Within transition-state theory on r2SCAN+rVV10, the reaction Si3H8(g) → Si2H5* + SiH3* (dissociative adsorption) at the two atoms of one dimer (bare Si and bare Si) on otherwise Cl-covered Si(001)-2×1 (2.36 nm² cell) (remark: this method missed its lab check on barriers) is found to have a log10 of the rate constant of crossing the barrier in s⁻¹ (from the adsorbed state, 800 °C) of 9.7 and a log10 of the rate constant of crossing the barrier in s⁻¹ (from the adsorbed state, 1000 °C) of 10.0.
Within transition-state theory on HSE06-D3(BJ)//r2SCAN+rVV10, the reaction H* + H* → H2(g) (recombinative desorption) at the two atoms of one dimer (Si-H and Si-H) on H-covered Si0.75Ge0.25(001)-2×1, strained to the lattice of Si (−1.0%) (2.36 nm² cell) (remark: r2SCAN+rVV10 missed its lab check on barriers; one random arrangement of the alloy) is found to have a log10 of the rate constant of crossing the barrier in s⁻¹ (400 °C) of -5.8, a log10 of the rate constant of crossing the barrier in s⁻¹ (600 °C) of -1.4, a log10 of the rate constant of crossing the barrier in s⁻¹ (800 °C) of 1.4 and a log10 of the rate constant of crossing the barrier in s⁻¹ (1000 °C) of 3.3.
Within transition-state theory on HSE06-D3(BJ)//r2SCAN+rVV10, the ligand transfer F* + AlCl(CH3)2 → CH3* + AlFCl(CH3), which hands CH3 to the added Hf atom (originally bonded to 6 F) on HfF$_4$(100) with one added HfF$_4$ unit (1.52 nm² slab cell) (remark: r2SCAN+rVV10 missed its lab check on barriers; a higher saddle may lie on the way; the barrier may be largely the molecule's release from another site; the products lie above the transition state) is found to have a log10 of the rate constant of crossing the barrier in s⁻¹ (from the adsorbed state, 150 °C) of -0.8, a log10 of the rate constant of crossing the barrier in s⁻¹ (from the adsorbed state, 250 °C) of 1.5 and a log10 of the rate constant of crossing the barrier in s⁻¹ (from the adsorbed state, 350 °C) of 3.1.
The etch step (*O)2SiF(OH) + HF(g) + NH3(g) → (*O)SiF2(OH) + *OH + NH3(g) (HF breaking the Si-O back bond, with NH3 as the proton's relay) on amorphous SiO$_2$ (4.1 OH/nm²) (site with one Si atom initially bonded to one F (1.59 Å) and three O (1.59, 1.61, 1.63 Å), 1.45 nm² surface cell) was studied in transition-state theory on ωB97M-V//r2SCAN+rVV10 with a CCSD(T) cluster correction (remark: r2SCAN+rVV10 missed its lab check on barriers; one patch of a glass that a learned potential made; one site of one small amorphous model; the products lie above the transition state; the reference surface relaxed to a lower form; the surface is metastable, as it has a lower form), where its log10 of the rate constant of crossing the barrier in s⁻¹ (from the adsorbed state, 25 °C) equals 3.9, its log10 of the rate constant of crossing the barrier in s⁻¹ (from the adsorbed state, 250 °C) equals 7.5 and its log10 of the rate constant of crossing the barrier in s⁻¹ (from the adsorbed state, 600 °C) equals 9.5.
The reaction Si2H6(g) → Si2H5* + H* (dissociative adsorption) at the two atoms of one dimer (bare Si and bare Si) on uncovered Si$_{0.5}$Ge$_{0.5}$(001) growth surface with 2×1 surface symmetry (in-plane supercell area 2.46 nm²) was studied in transition-state theory on HSE06-D3(BJ)//r2SCAN+rVV10 (remark: r2SCAN+rVV10 missed its lab check on barriers; one random arrangement of the alloy), where its log10 of the rate constant of crossing the barrier in s⁻¹ (from the adsorbed state, 1000 °C) equals 10.7.
Within transition-state theory on rev-vdW-DF2//r2SCAN+rVV10, the reaction H2O → OH* + H* (dissociative adsorption) on Ru(0001)-(2×2)-O surface (0.25 ML, hcp sites) (in-plane supercell area 1.01 nm²) (remark: r2SCAN+rVV10 missed its lab check on barriers) is found to have a log10 of the rate constant of crossing the barrier in s⁻¹ (from the adsorbed state, 300 °C) of 7.3 and a log10 of the rate constant of crossing the barrier in s⁻¹ (from the adsorbed state, 400 °C) of 8.1.
The reaction H* + H* → H2(g) (recombinative desorption) at two neighbouring top atoms (Ga-H and Ga-H) on H-covered GaN(0001), strained by +3.0% in its plane (75% H coverage of the top-layer atoms, lateral cell area 1.11 nm²) was studied in transition-state theory on r2SCAN+rVV10 (remark: this method missed its lab check on barriers), where its log10 of the rate constant of crossing the barrier in s⁻¹ (700 °C) equals 2.0, its log10 of the rate constant of crossing the barrier in s⁻¹ (900 °C) equals 4.2 and its log10 of the rate constant of crossing the barrier in s⁻¹ (1100 °C) equals 5.7.
Within transition-state theory on r2SCAN+rVV10, the ligand transfer F* + HBr → Br* + HF, which hands Br to a top Ca atom (originally bonded to 7 F) on CaF$_2$(111) facet (1.52 nm² slab cell) (remark: this method missed its lab check on barriers; a barrierless path may exist; a higher saddle may lie on the way; the products lie above the transition state; the saddle covers only a later part of the step) is found to have a log10 of the rate constant of crossing the barrier in s⁻¹ (from the start of the path, 150 °C) of 11.2, a log10 of the rate constant of crossing the barrier in s⁻¹ (from the start of the path, 250 °C) of 11.4 and a log10 of the rate constant of crossing the barrier in s⁻¹ (from the start of the path, 350 °C) of 11.6.
The etch step (*N)2(*NH)Si(OCH3) + HF(g) + H2O(g) → (*N)2(*NH)SiF + CH3OH(g) + H2O(g) (HF replacing OCH3, with H2O as the proton's relay) on NH$_2$/NH-terminated β-Si$_3$N$_4$(0001) (6.0 NH$_2$/nm², 6.0 NH/nm²) (A$_{cell}$ = 1.50 nm²) was studied in transition-state theory on HSE06-D3(BJ)//r2SCAN+rVV10 with a CCSD(T) cluster correction (remark: r2SCAN+rVV10 missed its lab check on barriers; a lower path may exist), where its log10 of the rate constant of crossing the barrier in s⁻¹ (from the adsorbed state, 25 °C) equals -19.0, its log10 of the rate constant of crossing the barrier in s⁻¹ (from the adsorbed state, 250 °C) equals -5.9 and its log10 of the rate constant of crossing the barrier in s⁻¹ (from the adsorbed state, 600 °C) equals 1.2.
The reaction N2H4 → NHNH2* + H* (dissociative adsorption) on clean (111) surface of Rh (in-plane supercell area 0.99 nm²) was studied in transition-state theory on RPBE//r2SCAN+rVV10 (remark: r2SCAN+rVV10 missed its lab check on barriers; its electronic state is in doubt; r2SCAN+rVV10's magnetism here may be an artefact), where its log10 of the rate constant of crossing the barrier in s⁻¹ (from the adsorbed state, 100 °C) equals 3.8, its log10 of the rate constant of crossing the barrier in s⁻¹ (from the adsorbed state, 200 °C) equals 5.7, its log10 of the rate constant of crossing the barrier in s⁻¹ (from the adsorbed state, 300 °C) equals 7.0 and its log10 of the rate constant of crossing the barrier in s⁻¹ (from the adsorbed state, 400 °C) equals 7.9.
Within transition-state theory on HSE06-D3(BJ)//r2SCAN+rVV10, the ligand transfer O* + BF3 → O-BF2* + F*, which hands F to a top Hf atom (originally bonded to 6 O) on bare m-HfO$_2$($\bar{1}$11) surface (1.31 nm² slab cell) (remark: not checked against measurements; a higher saddle may lie on the way; the saddle covers only a later part of the step) is found to have a log10 of the rate constant of crossing the barrier in s⁻¹ (from the adsorbed state, 150 °C) of 8.2, a log10 of the rate constant of crossing the barrier in s⁻¹ (from the adsorbed state, 250 °C) of 9.3 and a log10 of the rate constant of crossing the barrier in s⁻¹ (from the adsorbed state, 350 °C) of 9.9.
Within transition-state theory on RPBE//r2SCAN+rVV10, the reaction Cl* + H* → HCl(g) (recombinative desorption) at neighbouring atoms of two dimers in one row (Si-Cl and Si-H) on H-passivated Si(001)-2×1, except at the reaction site, with a single subsurface As atom just below that site (in-plane supercell area 2.36 nm²) (remark: r2SCAN+rVV10 missed its lab check on barriers; the products lie above the transition state) is found to have a log10 of the rate constant of crossing the barrier in s⁻¹ (400 °C) of 0.4, a log10 of the rate constant of crossing the barrier in s⁻¹ (600 °C) of 3.3, a log10 of the rate constant of crossing the barrier in s⁻¹ (800 °C) of 5.2 and a log10 of the rate constant of crossing the barrier in s⁻¹ (1000 °C) of 6.5.
Within transition-state theory on RPBE//r2SCAN+rVV10, the reaction HfCl3* → HfCl2* + Cl* (further dissociation; following HfCl4 → HfCl3* + Cl*; the grafted Hf is bonded to two Ge of the surface) on Ge(100)-p(2×2) with tilted dimers and no adsorbates (in-plane supercell area 1.28 nm²) (remark: not checked against measurements) is found to have a log10 of the rate constant of crossing the barrier in s⁻¹ (100 °C) of -7.9, a log10 of the rate constant of crossing the barrier in s⁻¹ (200 °C) of -3.5, a log10 of the rate constant of crossing the barrier in s⁻¹ (300 °C) of -0.6 and a log10 of the rate constant of crossing the barrier in s⁻¹ (400 °C) of 1.4.
Within transition-state theory on HSE06-D3(BJ)//r2SCAN+rVV10, the reaction CH3* + H* → CH2* + H2(g) (elimination from an adsorbed fragment; the group's H leaves with the other site's H, and its C atom bonds to that site) at an atom of a step's edge and a top atom bonded to it (C-CH3 and Si-H) on stepped 4H-SiC(0001) surface with bilayer steps, H-terminated except at the reaction site (in-plane supercell area 2.62 nm²) (remark: not checked against measurements) is found to have a log10 of the rate constant of crossing the barrier in s⁻¹ (1100 °C) of 0.6, a log10 of the rate constant of crossing the barrier in s⁻¹ (1350 °C) of 2.5 and a log10 of the rate constant of crossing the barrier in s⁻¹ (1600 °C) of 4.0.
Within transition-state theory on r2SCAN+rVV10, the reaction Ga (adatom) + In (top layer) → Ga (top layer) + In (adatom) (an adatom's exchange into the top layer) on clean InN (11$\bar{2}$0) (in-plane supercell area 1.40 nm²) (remark: not checked against measurements) is found to have a log10 of the rate constant of crossing the barrier in s⁻¹ (from an intermediate, 400 °C) of 3.6, a log10 of the rate constant of crossing the barrier in s⁻¹ (from an intermediate, 550 °C) of 5.2 and a log10 of the rate constant of crossing the barrier in s⁻¹ (from an intermediate, 700 °C) of 6.3.
The etch step *TiF + *F → TiF2(g) (the Ti is an adatom, and takes F from the terrace) on Ti(0001) with 0.8 F/nm² on the terrace (1.19 nm² slab cell) was studied in transition-state theory on r2SCAN+rVV10 (remark: not checked against measurements; a higher saddle may lie on the way; r2SCAN+rVV10's magnetism here may be an artefact; the products lie above the transition state), where its log10 of the rate constant of crossing the barrier in s⁻¹ (25 °C) equals 2.9, its log10 of the rate constant of crossing the barrier in s⁻¹ (250 °C) equals 7.3 and its log10 of the rate constant of crossing the barrier in s⁻¹ (600 °C) equals 9.6.